Simulation summary

r2SCAN predicts that Pd₃Pt₃Cu₂ in Pmmm has an unscreened free-carrier plasma energy ħω_p of 6.36 eV, a lowest principal unscreened plasma frequency of 6.07 eV, a −ε1/ε2 at 633 nm of 0.92, a solar energy absorption of an opaque layer of 24 %, a light transmittance τv of a 10 nm layer of 21 % and a hyperbolic bandwidth of 0.00 eV.
r²SCAN+rVV10 predicts that C₁₂H₇ClFN₃ in P-1 has a formation energy per atom of -0.04 eV/atom.
r2SCAN predicts that TaNb5Pt2 in P-4m2 has a small-sphere absorption in water over the 400–700 nm range of 9.4 μm²/μm³ and a small-sphere absorption in water over the 700–1350 nm range of 3.0 μm²/μm³.
r2SCAN predicts that MgZrNi2Bi2 in I-42d has a non-SOC r2SCAN band gap of 0.28 eV.